According to r2SCAN, C on O's site next to Si on Al's site in alpha-Al2O3 (space group R-3c) (charge +2, C1 symmetry, atom: the defect's C, with 1 O, 1 Si and 2 Al as neighbours) has a largest wavenumber from the one-atom partial Hessian (rest of the lattice frozen) of 847 cm-1, a middle principal Einstein frequency of the atom with the rest of the lattice held fixed of 612 cm-1 and a ν̃_E (softest axis, all other atoms fixed) of 540 cm-1.
At the r2SCAN on HSE06 geometries level, the complex formed by a Ta-on-Sn substitution and an Al-on-Sn substitution in rutile SnO2 (space group P42/mnm, tetragonal) (charge +1, spin 1/2, about Cs symmetry, nucleus: Ta with 6 O at 1.92 to 2.06 Å, part of the defect, 4.7 Å from the atom with the most spin) (remark: transition-metal guests' couplings missed their lab check; the isotropic part lacks core polarization; in a test radical the isotropic part was over 25% off the all-electron value) shows an A_dip(¹⁸¹Ta) (A∥ = A_iso + 2A_dip) of 0.08 MHz.
At the PBEsol on r2SCAN geometries level, Au_W in a-WSi2 (sample mean, one value per site) (remark: not checked against measurements; a learned potential made the glass) shows a substitution energy relative to bulk Au and bulk W of 1.28 eV.
According to r2SCAN on HSE06 geometries, the complex formed by H at an interstitial site and antisite Si on the Hf sublattice in hafnon (HfSiO4) (charge +2, spin 1/2, about C1 symmetry, nucleus: Si with 5 O at 1.68 to 1.92 Å and 1 Si at 2.51 Å, part of the defect, 3.18 Å from the atom with the most spin) has a net spin within the atom's Voronoi cell of -0.002 electrons.
According to r2SCAN, C_O near the a-Al2O3/a-InGaZnO4 interface (6.9 Å deep in a-InGaZnO4, measured from interface 1) (remark: one site in one model; one charge is only metastable; the glass itself may hold the carrier; includes a wider rearrangement of the stack; an unsure charge correction; the same calculation in HSE06 missed its lab check) has a Fermi level above the amorphous InGaZnO4 VBM at which charge states +6 and +4 have equal formation energy of 2.23 eV.
According to r2SCAN, an O atom (bonded to 3 In and 1 Zn; 3.26 Å from the defect) at interstitial H (charge +1; as a hydroxyl; nearest metals Zn at 2.3 Å, Zn at 2.4 Å, Zn at 2.6 Å, In at 2.8 Å and Zn at 3.0 Å) in amorphous multicomponent oxide with In, Ga and Zn cations in a mole ratio of 5:1:3 (remark: not checked against measurements; a learned potential made the glass; without the cell's charged background, about 0.2 eV higher per unit of positive charge; with the core hole its sign may differ) has an initial-state ΔBE(O 1s) vs. the O mean in the defect-free film of 0.15 eV and an initial-state O 1s core-level binding energy shift relative to the same atom in the defect-free structure of 0.16 eV.
According to rev-vdW-DF2, the reaction Ni(CH3CH(CH2)CH3)(tmeda)Cl* → Ni(tmeda)Cl* + CH3CH(CH2)CH3* on Al-terminated NiAl(100) (tmeda: tetramethylethylenediamine) (remark: this method missed its lab check; no saddle, as the path falls straight to the products; further bonds break past the saddle) has an energy of the highest point on the proposed path relative to the adsorbed reactant of 0.25 eV.
At the r2SCAN-D4/SMD//B3LYP-D4 level, wet-chemical scission of the tin silicate model compound Sn(OH)3–OSi(OH)3 at its Sn–O linkage by HF combined with H3O⁺ in aqueous medium (3 more waters included explicitly, 1 mol dm⁻³ etchant with its components already associated, metal first takes up the new ligand) (remark: this method missed its lab check; the change with temperature is unreliable; the metal has fewer neighbors than in many solids, so may react far more easily than its film; the metal may hold too few waters; ωB97M-V's barriers on metals are below measured ones; forms with a further bridge, which can be much lower, were left out) shows a log10 of the Eyring rate constant per bond (s⁻¹) at 80 °C and 1 M preassociated etchant of 3.4.
According to HSE06, a V_O–H complex near the o-Hf0.5Zr0.5O2(100)/a-SiO2 interface (at a depth of 5.9 Å in orthorhombic Hf0.5Zr0.5O2, measured from interface 1) (remark: one site in one model; not checked against measurements) has a binding energy (positive if bound) relative to interstitial H 6.2 Å into the orthorhombic Hf0.5Zr0.5O2 (Fermi level at mid-gap of orthorhombic Hf0.5Zr0.5O2) of 0.55 eV and a binding energy (positive if bound) relative to interstitial H 6.2 Å into the orthorhombic Hf0.5Zr0.5O2 (Fermi level at the CBM of orthorhombic Hf0.5Zr0.5O2) of -0.18 eV.
At the B3LYP-D4/C-PCM level, aqueous-phase Sn–O bond scission in the SnO2 cluster model Sn(OH)3-OSn(OH)3 by CH3COOH (3 additional explicit H₂O, etchant at 1 mol L⁻¹, path starting with binding of the new group at the metal center) (remark: this method missed its lab check; the metal has fewer neighbors than in many solids, so may react far more easily than its film; the metal may hold too few waters; ωB97M-V's barriers on metals are below measured ones; forms with a further bridge, which can be much lower, were left out) shows a Gibbs free energy increase at 25 °C between the two points that define the ωB97M-V barrier of 40.9 kJ mol⁻¹.
According to HSE06-D3(BJ)//r2SCAN+rVV10, the reaction O-InMe2* + H2Se → O-InMe(SeH)* + CH4 (co-reactant's ligand exchange; following O-H* + InMe3 → O-InMe2* + CH4; the grafted In is bonded to one O and one OH of the surface) on α-cristobalite SiO2(101) with 4.9 single silanols per nm² (1.63 nm² cell) (remark: r2SCAN+rVV10 missed its lab check on barriers) has a reaction barrier with respect to the adsorbed initial state of 0.73 eV, a ΔE‡ relative to separated reactants of 0.23 eV and an E(TS) − E(adsorbed products) of 1.88 eV.
According to r2SCAN-D4/SMD//B3LYP-D4, F⁻-mediated splitting of GeH2F-SiH3 (SiGe model cluster) at its Ge–Si bond under aqueous conditions (microsolvated by 3 extra waters, 1 mol/L etchant, associative route, not the most favorable path found) (remark: this method missed its lab check; rough, as a constrained structure stands in for a saddle; ωB97M-V's barriers for Ge and SiGe are far above those from measured etch rates) has a Δ‡G at 25 °C (greatest increase from the reactants or any preceding local minimum) of 144.7 kJ mol⁻¹.